DFT-LDA predicts that Cu2InO4Sc in C2/m, #12 (remark: doubtful: it includes the strain energy of another functional's geometry) has a formation energy of -1.96 eV atom⁻¹.
hybrid DFT (HSE06) predicts that LuN3Zr2 in P-3m1, #164 has a formation energy of -1.88 eV atom⁻¹.
hybrid DFT (HSE06) predicts that Al2EuNiZn in I4mm, #107 has a formation energy of -0.35 eV atom⁻¹.
DFT (r2SCAN) gives GaScZn2 in P4/mmm, #123 a formation energy of -0.41 eV atom⁻¹.
PET-OMat-S+D3(BJ) (machine-learned potential) gives Ca5Se4Te in Immm a formation energy of -2.00 eV atom⁻¹.
DFT (PBEsol) predicts that F6GaKTl2 in Fm-3m, #225 has a formation energy of -2.36 eV atom⁻¹.
DFT (r2SCAN) predicts that Cu6SnTeSe4S4 in Imm2 has a formation energy of -0.17 eV atom⁻¹.
vdW-DF2 gives Al5As2PSb2 in Imm2, #44 (remark: doubtful: it includes the strain energy of another functional's geometry) a formation energy of -0.51 eV atom⁻¹.
DFT-LDA predicts that LaNi4Zn in Cmmm, #65 has a formation energy of -0.36 eV atom⁻¹.
DFT (PBEsol) predicts that CoCuNi in I4mm, #107 has a formation energy of 0.06 eV atom⁻¹.
DFT (r2SCAN) predicts that ordered Rb0.5Li0.5Br in R-3m, #166 has a formation energy of -1.88 eV atom⁻¹.
DFT (r2SCAN) gives CoCN2 in R-3m a formation energy of 0.21 eV atom⁻¹.
r²SCAN-L gives AlPSSe3 in P1 a formation energy of -0.50 eV atom⁻¹.
r²SCAN+SOC gives Ag8HfSc in P4/m, #83 a formation energy of -0.10 eV atom⁻¹.
DFT (r2SCAN) gives CdHg2Te4Zn in I-4, #82 a formation energy of -0.38 eV atom⁻¹.
DFT (r2SCAN) gives Ir2MgMo in P4/mmm, #123 a formation energy of -0.36 eV atom⁻¹.
DFT (r2SCAN) gives AsLiSn in P6_3mc, #186 a formation energy of -0.21 eV atom⁻¹.
rev-vdW-DF2 predicts that AuCuPd4Sn4 in C2/m, #12 (remark: doubtful: it includes the strain energy of another functional's geometry) has a formation energy of -0.37 eV atom⁻¹.
rev-vdW-DF2 predicts that AlGaMg in I4mm, #107 has a formation energy of -0.03 eV atom⁻¹.
PET-OMat-S (machine-learned potential) predicts that TaWZr8 in P-1, #2 has a formation energy of 0.08 eV atom⁻¹.
LAK predicts that Sb2SeSn2Te4 in Cm, #8 (remark: doubtful: it includes the strain energy of another functional's geometry) has a formation energy of -0.07 eV atom⁻¹.
DFT (r2SCAN) predicts that Al6As7B in R3m, #160 has a formation energy of -0.45 eV atom⁻¹.
hybrid DFT (HSE06) predicts that CdZn5S4Se2 in P3m1 (remark: doubtful: it includes the strain energy of another functional's geometry) has a formation energy of -0.86 eV atom⁻¹.
LAK gives BiCs3Nb2O9 in P-3m1, #164 (remark: doubtful: it includes the strain energy of another functional's geometry) a formation energy of -2.00 eV atom⁻¹.
PET-OMat-S (machine-learned potential) gives AsRuTi in P-62m, #189 a formation energy of -0.68 eV atom⁻¹.
PET-OMAD-S+D3(BJ) (machine-learned potential) predicts that BeZn2Te3 in Imm2 has a formation energy of -0.30 eV atom⁻¹.
DFT (r2SCAN) predicts that Cu2S4SiZn in Pc, #7 has a formation energy of -0.70 eV atom⁻¹.
hybrid DFT (HSE06) predicts that CIrNPtSr2 in F222, #22 has a formation energy of -0.46 eV atom⁻¹.
DFT (PBEsol) gives Zn5SSe3Te in Imm2 a formation energy of -0.62 eV atom⁻¹.
hybrid DFT (HSE06) predicts that B4Hf3 in Immm, #71 has a formation energy of -0.91 eV atom⁻¹.
SCAN+rVV10 gives MgNbPt2 in P4/mmm a formation energy of -0.97 eV atom⁻¹.
r²SCAN+rVV10 predicts that W2TiMoS8 in P3m1 has a formation energy of -1.11 eV atom⁻¹.